{"compound": "BaCaLa2Rh", "space_group": "P4/mmm", "system": "neutral O interstitial, 30-atom cell", "method": "r²SCAN", "electronic density of states near the Fermi level (within about 0.4 eV) [states/eV per atom]": 0.934}
{"compound": "Ba3Sr3Sn2PbGe3", "space_group": "C2", "method": "AM05", "electronic density of states near the Fermi level (within about 0.4 eV) [states/eV per atom]": 0.408}
{"compound": "Y8CN3", "space_group": "R-3m", "method": "MS2", "electronic density of states near the Fermi level (within about 0.4 eV) [states/eV per atom]": 0.639}
{"compound": "Fe3Co4NiB4", "space_group": "Cmm2", "method": "HSE", "electronic density of states near the Fermi level (within about 0.4 eV) [states/eV per atom]": 0.228, "spin polarisation near the Fermi level [%]": -4.42, "maximum local spin moment [μB]": 2.938}
{"compound": "ZrNbAlC", "space_group": "P-6m2", "system": "neutral vacancy on the C sublattice, 32 atoms/cell", "method": "DFT-LDA", "electronic density of states near the Fermi level (within about 0.4 eV) [states/eV per atom]": 0.509}
{"compound": "Ba3Fe2ZnO9", "space_group": "P-3m1", "system": "K substituting for Ba (site 1 of 2), 1 in 6", "method": "PBEsol+U+SOC", "electronic density of states near the Fermi level (within about 0.4 eV) [states/eV per atom]": 0.581, "cell spin magnetic moment [μB]": 14.09, "maximum local spin moment [μB]": 3.586, "maximum absolute m_orb over all atomic sites [μB]": 0.020}
{"compound": "La5CuBi3", "space_group": "P63/mcm", "system": "Ag substituting for Cu, sublattice concentration 1/4", "method": "r²SCAN", "electronic density of states near the Fermi level (within about 0.4 eV) [states/eV per atom]": 0.993}
{"compound": "Sn4S5SeTe2", "space_group": "Pm", "system": "Cl substituting for S (site 5 of 5), sublattice concentration 1/10", "method": "rVV10", "electronic density of states near the Fermi level (within about 0.4 eV) [states/eV per atom]": 0.357}
{"compound": "Hf6InAl", "space_group": "P4/mmm", "system": "neutral Al-on-Hf antisite (next to 4 Al and 8 Hf), 32-atom cell", "method": "GGA-PBEsol", "electronic density of states near the Fermi level (within about 0.4 eV) [states/eV per atom]": 0.825}
{"compound": "Mg8ScPt6", "space_group": "R-3", "method": "rVV10", "electronic density of states near the Fermi level (within about 0.4 eV) [states/eV per atom]": 0.388}
{"compound": "Ti3NbAl2C2", "space_group": "P3m1", "method": "rSCAN", "electronic density of states near the Fermi level (within about 0.4 eV) [states/eV per atom]": 0.362}
{"compound": "Sc3Te4", "space_group": "Pbam", "system": "neutral vacancy on the Te sublattice (4-fold site), 28 atoms/cell", "method": "HSE", "electronic density of states near the Fermi level (within about 0.4 eV) [states/eV per atom]": 0.343}
{"compound": "YNi4GaAl2", "space_group": "R-3m", "system": "neutral Al on the Y site, 32 atoms/cell", "method": "HSE", "remark": "doubtful: the average over energy may be far from the value at the Fermi level itself, and can even change the other way", "electronic density of states near the Fermi level (within about 0.4 eV) [states/eV per atom]": 0.357}
{"compound": "Hf3Ir5B2", "space_group": "P4/mbm", "system": "Pd substituting for Ir (12-fold site), Pd doping level: 5%", "method": "HSE", "electronic density of states near the Fermi level (within about 0.4 eV) [states/eV per atom]": 0.213}
{"compound": "ZrI2Cl", "space_group": "Ama2", "method": "r²SCAN+D3(BJ)", "electronic density of states near the Fermi level (within about 0.4 eV) [states/eV per atom]": 0.445}
{"compound": "YRh3P", "space_group": "I4mm", "system": "neutral P self-interstitial, 25 atoms/cell", "method": "r²SCAN+rVV10+SOC", "electronic density of states near the Fermi level (within about 0.4 eV) [states/eV per atom]": 0.472}
{"compound": "Y5ScCu4", "space_group": "P4/mmm", "system": "neutral vacancy on the Cu sublattice (site 1 of 2), 40 atoms/cell", "method": "r²SCAN+SOC", "electronic density of states near the Fermi level (within about 0.4 eV) [states/eV per atom]": 0.932}
{"compound": "Ni2Pt2Al5Si3", "space_group": "Fmm2", "method": "GGA-PBEsol", "electronic density of states near the Fermi level (within about 0.4 eV) [states/eV per atom]": 0.325, "energy of mixing ΔE_mix (reference states: NiPtAl4 and NiPtSi4, both in space group P4/mmm) [meV/atom]": -79.48}
{"compound": "Pt2NiCu4", "space_group": "C2/m", "method": "BEEF-vdW", "electronic density of states near the Fermi level (within about 0.4 eV) [states/eV per atom]": 0.630}
{"compound": "Ni6AgBi", "space_group": "P4/mmm", "method": "r²SCAN", "electronic density of states near the Fermi level (within about 0.4 eV) [states/eV per atom]": 0.926, "spin polarisation near the Fermi level [%]": -52.01, "G_VRH [GPa]": 60.16, "VRH Young's modulus [GPa]": 160.5, "elastic tensor component C11 [GPa]": 256.6, "elastic tensor component C12 [GPa]": 90.96}
{"compound": "Nb7Ru", "space_group": "I4/mmm", "system": "neutral vacancy on the Nb sublattice (site 3 of 3), 32 atoms/cell", "method": "r²SCAN", "electronic density of states near the Fermi level (within about 0.4 eV) [states/eV per atom]": 0.928}
{"compound": "ZrS", "space_group": "P4/nmm", "system": "W substituting for Zr, W doping level: 12.5%", "method": "DFT-LDA", "electronic density of states near the Fermi level (within about 0.4 eV) [states/eV per atom]": 0.462}
{"compound": "Y2Pt4Ge3Si", "space_group": "P-4m2", "system": "neutral Si on the Pt site (site 2 of 3), 30 atoms/cell", "method": "r²SCAN", "electronic density of states near the Fermi level (within about 0.4 eV) [states/eV per atom]": 0.352}
{"compound": "Sc2IrCu", "space_group": "P4/mmm", "system": "neutral vacancy on the Ir sublattice, 32 atoms/cell", "method": "r²SCAN", "electronic density of states near the Fermi level (within about 0.4 eV) [states/eV per atom]": 0.600}